gas-phase reaction NHCHCHNH → NHCHCNH + H by a collision-limit estimate on ωB97M(2)//PBE0-D3(BJ) with Lindemann falloff (remark: not checked against measurements) => upper-limit log10 k (k in s⁻¹) at 300 °C with 100 Pa of N2 as bath gas -19.1
gas-phase reaction Ru(MeCp)2 → Ru(MeCp) + MeCp by a collision-limit estimate on ωB97M(2)//PBE0-D3(BJ) with Lindemann falloff (remark: not checked against measurements; far from the other functionals) => upper-limit log10 k (k in s⁻¹) at 300 °C with 100 Pa of N2 as bath gas -34.7
gas-phase reaction Ru(CH2CHCHCH2)(PhEt) → Ru(PhEt) + CH2CHCHCH2, PhEt: ethylbenzene by a collision-limit estimate on PBE0-D3(BJ) with Lindemann falloff (remark: not checked against measurements; the products need a change of spin) => upper-limit log10 k (k in s⁻¹) at 300 °C with 100 Pa of N2 as bath gas -10.8
gas-phase reaction Al(C2H5)Cl2 → Al(CH2)Cl2 + CH3 by a collision-limit estimate on ωB97M-V//PBE0-D3(BJ) with Lindemann falloff (remark: not checked against measurements) => upper-limit log10 k (k in s⁻¹) at 300 °C with 100 Pa of N2 as bath gas -13.4
gas-phase reaction CH2CHCHCO → CH2CHCH + CO by a collision-limit estimate on ωB97M(2)//PBE0-D3(BJ) with Lindemann falloff (remark: not checked against measurements; a species has a lower, rearranged form; the products need a change of spin) => upper-limit log10 k (k in s⁻¹) at 300 °C with 100 Pa of N2 as bath gas -7.4
gas-phase reaction Ir(C2H4)2Cp → Ir(C2H4)Cp + C2H4 by a collision-limit estimate on ωB97M-V//PBE0-D3(BJ) with Lindemann falloff (remark: not checked against measurements) => upper-limit log10 k (k in s⁻¹) at 300 °C with 100 Pa of N2 as bath gas 0.3
gas-phase reaction SiCl(CH3)3 → SiCl(CH3)2 + CH3 by a collision-limit estimate on ωB97M-V//PBE0-D3(BJ) with Lindemann falloff (remark: not checked against measurements) => upper-limit log10 k (k in s⁻¹) at 300 °C with 100 Pa of N2 as bath gas -17.2
gas-phase reaction SiH2F2 → SiHF2 + H by a collision-limit estimate on ωB97M-V//PBE0-D3(BJ) with Lindemann falloff (remark: not checked against measurements) => upper-limit log10 k (k in s⁻¹) at 300 °C with 100 Pa of N2 as bath gas -22.1
gas-phase reaction AlH2(MeCp) → AlH(MeCp) + H by a collision-limit estimate on PBE0-D3(BJ) with Lindemann falloff (remark: not checked against measurements) => upper-limit log10 k (k in s⁻¹) at 300 °C with 100 Pa of N2 as bath gas -12.1
gas-phase reaction TaF3 → TaF2 + F by a collision-limit estimate on ωB97M(2)//PBE0-D3(BJ) with Lindemann falloff (remark: not checked against measurements; a ground state's spin is unsure; the products need a change of spin) => upper-limit log10 k (k in s⁻¹) at 300 °C with 100 Pa of N2 as bath gas -42.6
gas-phase reaction CH3CHCHN(CH3)CH3 → CH3CHCHNCH3 + CH3 by a collision-limit estimate on ωB97M(2)//PBE0-D3(BJ) with Lindemann falloff (remark: not checked against measurements) => upper-limit log10 k (k in s⁻¹) at 300 °C with 100 Pa of N2 as bath gas -6.8
the gas-phase reaction Pt(CH2CHCH2)2 → Pt + CH2CHCH2CH2CHCH2 by transition-state theory on r2SCAN-D4//PBE0-D3(BJ) with Lindemann falloff (remark: the same calculation in ωB97M-V missed its lab check on main-group rates; the saddle lies below the separated products; spin-orbit coupling is treated only roughly; a ground state's spin is unsure; the products need a change of spin) => upper-limit log10 k (k in s⁻¹) at 300 °C with 100 Pa of N2 as bath gas -18.5
gas-phase reaction CH3CH(CH3)NCHCHO → CH3CHNCHCHO + CH3 by a collision-limit estimate on CCSD(T)//PBE0-D3(BJ) with Lindemann falloff (remark: not checked against measurements) => upper-limit log10 k (k in s⁻¹) at 300 °C with 100 Pa of N2 as bath gas -8.0
gas-phase reaction HfF3 → HfF2 + F by a collision-limit estimate on CCSD(T)//PBE0-D3(BJ) with Lindemann falloff (remark: not checked against measurements) => upper-limit log10 k (k in s⁻¹) at 300 °C with 100 Pa of N2 as bath gas -43.9
gas-phase reaction Ru(EtCp)(dmpd) → Ru(EtCp) + dmpd, dmpd: 2,4-dimethylpentadienyl by a collision-limit estimate on PBE0-D3(BJ) with Lindemann falloff (remark: not checked against measurements) => upper-limit log10 k (k in s⁻¹) at 300 °C with 100 Pa of N2 as bath gas -23.6
gas-phase reaction Rh(hfac)(CO)2 → Rh(hfac)(CO) + CO, hfac: hexafluoroacetylacetonate by a collision-limit estimate on ωB97M(2)//PBE0-D3(BJ) with Lindemann falloff (remark: not checked against measurements) => upper-limit log10 k (k in s⁻¹) at 300 °C with 100 Pa of N2 as bath gas -2.1
gas-phase reaction SiBr(CH3)3 → SiBr(CH3)2 + CH3 by a collision-limit estimate on CCSD(T)//PBE0-D3(BJ) with Lindemann falloff (remark: not checked against measurements) => upper-limit log10 k (k in s⁻¹) at 300 °C with 100 Pa of N2 as bath gas -15.9
the gas-phase reaction Al(CH3)F2 → Al(CH3)F + F by a collision-limit estimate on r2SCAN-D4//PBE0-D3(BJ) with Lindemann falloff (remark: not checked against measurements) => upper-limit log10 k (k in s⁻¹) at 300 °C with 100 Pa of N2 as bath gas -41.7
gas-phase reaction Co(EtCp)2 → Co(EtCp)(CH3) + cyclo[C(CH2)CHCHCHCH] by transition-state theory on r2SCAN-D4//PBE0-D3(BJ) with Lindemann falloff (remark: the same calculation in ωB97M-V missed its lab check on main-group rates; the saddle lies below the separated products; a ground state's spin is unsure; a bond opens before this saddle, over an unknown barrier; the products need a change of spin) => upper-limit log10 k (k in s⁻¹) at 300 °C with 100 Pa of N2 as bath gas -8.7
gas-phase reaction AlH2(CH3CH(CH3)O) → AlH3 + CH3C(CH3)O by transition-state theory on ωB97M(2)//PBE0-D3(BJ) with Lindemann falloff (remark: the same calculation in ωB97M-V missed its lab check on main-group rates; the saddle lies below the separated products) => upper-limit log10 k (k in s⁻¹) at 300 °C with 100 Pa of N2 as bath gas 0.7
the gas-phase reaction CH3C(CH3)NCCH → CH3C(CH2)NCCH + H by a collision-limit estimate on ωB97M(2)//PBE0-D3(BJ) with Lindemann falloff (remark: not checked against measurements) => upper-limit log10 k (k in s⁻¹) at 300 °C with 100 Pa of N2 as bath gas -17.0
gas-phase reaction CH3CH2CH3 → CH3CHCH3 + H by a collision-limit estimate on ωB97M(2)//PBE0-D3(BJ) with Lindemann falloff (remark: not checked against measurements) => upper-limit log10 k (k in s⁻¹) at 300 °C with 100 Pa of N2 as bath gas -20.1
gas-phase reaction Ru(chd)(CO)3 → Ru(CO)3 + chd, chd: 1,3-cyclohexadiene by a collision-limit estimate on r2SCAN-D4//PBE0-D3(BJ) with Lindemann falloff (remark: not checked against measurements) => upper-limit log10 k (k in s⁻¹) at 300 °C with 100 Pa of N2 as bath gas -3.9
the gas-phase reaction MoOF4 → MoOF3 + F by a collision-limit estimate on PBE0-D3(BJ) with Lindemann falloff (remark: not checked against measurements) => upper-limit log10 k (k in s⁻¹) at 300 °C with 100 Pa of N2 as bath gas -19.6